Computed values

When WMo3S4Se4 (Pm) is calculated with PBE0, the computed largest eigenvalue gap in the neighborhood of the Fermi level is 1.982 eV and the computed electronic gap between occupied and empty levels is 1.982 eV.
When a neutral Va_O center (site 2 of 2) in stannic oxide (I4/m, #87) (supercell of 36 atoms) is calculated with PBEsol, the computed largest eigenvalue gap in the neighborhood of the Fermi level is 1.029 eV and the computed electronic gap between occupied and empty levels is 0.859 eV. Measurements on undoped SnO2 (phase not stated) find a band gap of 3.6 eV (macroscopic bulk).